Formula; System; Method; ∫(ρ↑ − ρ↓) dV over the atom's Voronoi cell [electrons]
elemental silicon (Si); copper–zinc defect pair (Cuᵢ–Zn_Si), charge 0, spin 1/2, about Cs symmetry, nucleus: Si with 3 Si at 2.34 to 2.36 Å, 1 Cu at 2.53 Å and 1 Zn at 2.55 Å, with the most spin, mean of 2 alike; DD-PBE0 on HSE06 geometries; 0.138